Simulation summary

Compound  Symmetry  Case  Theory  Remark  Surface energy [J/m²]
zinc diarsenide  P4₃2₁2  (001) face, 4.8 Å thick film  PBEsol+U  doubtful: it includes the strain energy of another functional's geometry  0.43
BaIr2BAs  I4mm  (100) surface, 11.9 Å film  HSE06  doubtful: it includes the strain energy of another functional's geometry  1.28
SrAgCu  P-6m2  (11-20) face, 11.2 Å thick film  LDA  doubtful: it includes the strain energy of another functional's geometry  1.09
niobium diarsenide  C2/m  (100) face, 16.3 Å thick film  PBEsol  -  1.68
D019 Co3Pt  P63/mmc  (0001) surface, 8.2 Å film  r²SCAN+rVV10  -  2.47
V₁₀Mo  C2/m  (001) face, 16.8 Å thick film  HSE06  doubtful: it includes the strain energy of another functional's geometry  3.07
MgY₂Te₄  C2/m  (010) face, 4.3 Å thick film  HSE06  -  0.31
Nb₃V₃Pt₂  R32  (10-10) face, 6.1 Å thick film  vdW-DF  doubtful: it includes the strain energy of another functional's geometry  2.47
Cd2ZnSSe2  P3m1  (11-20) surface, 10.3 Å film  r²SCAN+D4  -  0.48
NiAuIn₄  P4/mmm  (101) face, 14.6 Å thick film  AM05  doubtful: it includes the strain energy of another functional's geometry  0.84
SrIrSi  P2₁3  (001) face, 6.4 Å thick film  PET-MAD-S 1.6 (machine-learned potential)  -  1.30
HfTi₂C  Cmmm  (100) face, 11.4 Å thick film  BLYP  doubtful: it includes the strain energy of another functional's geometry  1.58
AlB₂P₂As  I-4m2  (100) face, 5.2 Å thick film  PBEsol  doubtful: the cell's symmetry or starting geometry may have kept it from a lower structure  1.30
CrRu₃  P-6m2  (11-20) face, 4.0 Å thick film  PBEsol  -  3.30
ordered Mg₀.₂Zn₀.₈Rh  P4/mmm  (110) face, 4.2 Å thick film  PET-OMAD-S (machine-learned potential)  -  1.78
Ca2VIr3  P63/mmc  (10-10) surface, 9.5 Å film  r2SCAN  -  1.59
Fr₃As  P6₃/mmc  (0001) face, 22.7 Å thick film  r2SCAN  -  0.15
CaCo2Si2N  I4/mmm  (100) surface, 3.7 Å film  r2SCAN  -  1.80
YPt₂Cu₂  I4/mmm  (100) face, 3.7 Å thick film  HSE06  doubtful: it includes the strain energy of another functional's geometry  1.41
LiSbS  P21/m  (010) surface, 6.5 Å film  HSE06  doubtful: the cells may differ in a second way, such as a distortion that only some of them made, so their differences needn't come from the stated change  0.54
Sc3Hf2NbN6  C2/m  (010) surface, 9.4 Å film  SevenNet-l3i5 (machine-learned potential)  -  2.28
LiBa2AgP2  P-6m2  (11-20) surface, 6.7 Å film  WC  doubtful: it includes the strain energy of another functional's geometry  0.82
TiV₅  C2/m  (110) face, 7.3 Å thick film  r²SCAN+rVV10  doubtful: it includes the strain energy of another functional's geometry  2.81
ordered InP₀.₅As₀.₅  P4/mmm  (110) face, 5.6 Å thick film  PET-OMAD-S (machine-learned potential)  -  0.35
V₃W  Fm-3m  (110) face, 6.4 Å thick film  PBEsol  -  2.99
YScRhPt  P4mm  (110) face, 9.4 Å thick film  r²SCAN+SOC  -  1.28
Ta₂MoGa  P4/mmm  (110) face, 9.4 Å thick film  PBEsol  -  2.18
TiMo3  Immm  (010) surface, 8.8 Å film  r2SCAN  -  2.78
Zn2OS  I-42d  (110) surface, 8.7 Å film  optB86b-vdW  doubtful: it includes the strain energy of another functional's geometry  0.81
Ti₂Co₆B  Fm-3m  (111) face, 4.2 Å thick film  PET-OMat-S (machine-learned potential)  -  2.41
Ti5Zn2Al  I4/mmm  (100) surface, 7.9 Å film  HSE06  doubtful: it includes the strain energy of another functional's geometry  1.88
MgHf₄InN₂  P-6m2  (11-20) face, 8.0 Å thick film  r²SCAN+SOC  doubtful: it includes the strain energy of another functional's geometry  1.87